Simulation summary

cyclo[C(CHCH)CHCHCHCH] adsorbed on Ru(10-11) by r2SCAN+rVV10//rev-vdW-DF2 (remark: the same calculation in rev-vdW-DF2 missed its lab check) => formation energy (against CH4(g) and H2(g)) 5.60 eV
MoO(OH)I₂/Mo(321) by r2SCAN+rVV10//rev-vdW-DF2 (remark: the same calculation in rev-vdW-DF2 missed its lab check; a bond is so stretched that an adsorbate may be little more than its pieces; some starts fell apart, so it may be short-lived) => formation energy (against Mo(s), HI(g), H2O(g) and H2(g)) -8.30 eV
an interstitial N2 molecule in amorphous InGaZnO4 (cooled at 3 K/ps), at a site beside a void where it rests at charge 0 as an N2 molecule, with N bonded to no metal, and N bonded to no metal, Fermi level at the conduction band minimum, against N2 gas by HISS (remark: a learned potential made the glass; not checked against measurements; without dispersion; one site in one model) => formation energy (charge 0) 1.58 eV